Calculated properties

Compound  Space group  Theory  Result
Mn$_{2}$VGe (manganese vanadium germanide)  Fm-3m, cubic  r2SCAN  second-order elastic constant C$_{11}$ 122 GPa; second-order elastic constant C$_{12}$ 103 GPa; second-order elastic constant C$_{44}$ 112 GPa
ThRh2B2C  I4/mmm  r2SCAN  second-order elastic constant C$_{11}$ 330 GPa; second-order elastic constant C$_{12}$ 184 GPa; second-order elastic constant C$_{13}$ 174 GPa; second-order elastic constant C$_{33}$ 343 GPa; second-order elastic constant C$_{44}$ 44.2 GPa; second-order elastic constant C$_{66}$ 150 GPa
CrThS$_{3}$ (chromium thorium sulfide)  Pnma, orthorhombic  r2SCAN  second-order elastic constant C$_{11}$ 119 GPa; second-order elastic constant C$_{12}$ 73.1 GPa; second-order elastic constant C$_{13}$ 52.0 GPa; second-order elastic constant C$_{22}$ 155 GPa; second-order elastic constant C$_{23}$ 55.9 GPa; second-order elastic constant C$_{33}$ 100 GPa
TiPt$_{2}$Zn$_{3}$ intermetallic  C2/m, monoclinic  r2SCAN  second-order elastic constant C$_{11}$ 251 GPa; second-order elastic constant C$_{12}$ 138 GPa; second-order elastic constant C$_{13}$ 103 GPa; second-order elastic constant C$_{22}$ 219 GPa; second-order elastic constant C$_{23}$ 146 GPa; second-order elastic constant C$_{33}$ 250 GPa